DFT results

The Cd_Si defect (site 2 of 2) in SiO2 (Ibam) (16.7% Cd) was studied in DFT (PBEsol), where its real part of the complex refractive index at 193 nm equals 1.664 and its extinction coefficient at 193 nm equals 0.214.
Within r2SCAN meta-GGA, the Bi_In defect in Co4InSe8 (F-43m) (1 in 4) is found to have a substitution energy of 1.4 eV.
The K_Cs defect (site 2 of 2) in Cs3As2Cl9 (P-3m1) (11.1% K) was studied in DFT (PBEsol), where its calculated largest gap near EF equals 2.406 eV and its calculated gap between the highest occupied and lowest unoccupied levels equals 2.406 eV.
Within r2SCAN meta-GGA, the neutral P_Cr defect in CrPO5 (Cc) (28-atom cell) is found to have a greatest distance moved by any host atom of 0.281 angstrom.
Sr substituting for Ca in CaIrInGa2Al (Pmma) (1 in 4) was studied in PET-OMAD-S (machine-learned potential), where its substitution energy equals 0.1 eV.
Within r2SCAN meta-GGA, the Nb_Ti defect in Ti2V3Fe (R-3m) (25% Nb) is found to have a lattice parameter along the a axis of 5.019 angstrom, a lattice parameter c of 11.65 angstrom, an average bond length at the dopant site (16 nearest neighbors) of 2.931 angstrom and a relative variation of the volume per atom of 0.748 %.
Zn5In2Te6Se2 (Cm) was studied in HSE06 hybrid DFT, where its ΔE_mix vs. I-4m2 Zn5In2Se8 and I-4m2 Zn5In2Te8 equals 13.10 meV per atom.
Within DFT-LDA, the neutral Si_Ni defect in YNi2SiP (I4mm) (25-atom cell, from the pure elements) (remark: doubtful: it includes the strain energy of another functional's geometry) is found to have a formation energy of 1.8 eV.
Within PBEsol+DMFT, a neutral Zn vacancy (site 3 of 3) in Mn2Zn5Ga (Pbam) (32-atom cell) is found to have a largest local d moment surviving at long times in the paramagnet of 2.751 μB and a largest instantaneous d-electron local moment of 3.057 μB.
A (001) slab of Au2Cu (I4/mmm) (5.5 Å film) was studied in HSE06 hybrid DFT (remark: doubtful: it includes the strain energy of another functional's geometry), where its surface formation energy equals 0.8 J/m².
Within HSE06 hybrid DFT, the neutral W_Ge defect (next to 9 Mo and 1 W) in WMo9Ge6 (C2) (32-atom cell, from the pure elements) (remark: doubtful: it includes the strain energy of another functional's geometry) is found to have a formation energy of 1.2 eV.
A (001) slab of HfTa5Mo6 (Immm) (13.6 Å film) was studied in HSEsol, where its DOS within ~0.2 eV of EF equals 0.694 states/eV per atom.
Within DFT-LDA, Hf5CdSi4 (P4/m) (middle pair) (remark: doubtful: it includes the strain energy of another functional's geometry) is found to have a binding energy Eb of the defect pair (negative for attraction) of -0.205 eV.
Within DFT (PBEsol), the neutral Ni_Ru defect in Ba3Ru2NiO9 (P-3m1) (30-atom cell, from the pure elements) (remark: not the ground state; doubtful) is found to have a formation energy of 1.3 eV.
The Au_Pt defect in PtGaGe (F-43m) (1 in 8) was studied in r²SCAN+SOC (remark: doubtful), where its substitution energy equals 1.1 eV.
Within r2SCAN meta-GGA, the Si_Pd defect in δ-Pd2Al3 (1 in 18) is found to have a DOS within ~0.4 eV of EF of 0.203 states/eV per atom.